PBE0 gives C50H56F4N4O2 in P-1 a calculated E_gap of 1.25 eV.

AM05 gives Ba2ScBiN6 in P4/mmm (+2.4% uniaxial strain along [110]) a calculated E_gap of 0.00 eV.

DFT (PBEsol) gives 21R-SiC (-1% uniaxial strain along [1-100]) a calculated E_gap of 1.60 eV. When unstrained SiC (21R, R3m) is measured, the band gap is 2.86 eV (exciton energy gap, at 4.2 or 6 K).

r2SCAN0 predicts that rhombohedral In₂O₃ (+1.5% shear strain between [0001] and [1-100]) has a calculated E_gap of 3.88 eV. Experimentally, unstrained In2O3 (corundum (α), R-3c) has an optical gap of 3.7 eV.

DFT-LDA predicts that WSe₃ in C2/m has a calculated E_gap of 0.00 eV.

HSE06 hybrid DFT predicts that HfZrMo₂O₁₀ in P-1 has a calculated E_gap of 3.66 eV.

PBEsol+D3(BJ) gives MgHg5Te6 in P3m1 (+0.5% uniaxial strain along [11-20]) a calculated E_gap of 0.00 eV.

r2SCAN meta-GGA predicts that RuZn₂Cu₄ in R3m has a calculated E_gap of 0.00 eV.